{"formula": "Bi3NbO7", "sg": "C2221", "case": "interstitial H atom (H_i)", "xc": "derived from HSE06, and from the study of a defect (r2SCAN, against HSE06's band edges)", "ΔE_f(H⁺) for E_F at the donor level of hydrogen [eV]": 1.16}
{"formula": "Sc3ZrN", "sg": "R-3m", "xc": "r2SCAN", "average volume per atom [Å³/atom]": 19.1}
{"formula": "NiMn3Ge4O16", "sg": "Immm", "xc": "r2SCAN+U", "E_f [eV/atom]": -1.71}
{"formula": "BaCaGa4O8", "sg": "Imm2", "case": "Sn on Ga's site", "xc": "derived from HSE06, and from the study of a defect (r2SCAN, against HSE06's band edges)", "defect formation energy of the ionised donor at the conduction band edge [eV]": 2.86}
{"formula": "Ni2Te3Se", "sg": "P63mc", "case": "(0001) facet, non-spin-polarized", "xc": "r2SCAN+rVV10", "surface energy per unit area [J m-2]": 0.29}
{"formula": "ThZr2O6", "sg": "C2/m", "xc": "HSE06", "calculated VBM–CBM gap [eV]": 6.18}
{"formula": "NiMnAl2O6", "sg": "R3", "case": "(0001) facet", "xc": "r2SCAN+U", "surface energy per unit area [J m-2]": 1.65}
{"formula": "Ta2TcB2", "sg": "Cmmm", "case": "(111) facet", "xc": "RPBE", "remark": "on (111), nearest to Tc", "activation barrier E_a for dissociating gaseous N2 on the surface, calculated with the RPBE functional [eV]": 0.11}